Simulation summary

- Co4Mn2TiSb (P4/nmm), 2 + 2 superlattice: DFT (PBE) mean atomic volume 13.0 Å³ per atom
- PtAu (P4/mmm), superlattice, 3/3 stacking: EAM (force field) mean atomic volume 16.1 Å³ per atom
- Ni2GaAl (P4/mmm): DFT (PBE) mean atomic volume 12.3 Å³ per atom
- BaSrZnMoO6 (R-3m), superlattice, 2/2 stacking: DFT-LDA mean atomic volume 12.4 Å³ per atom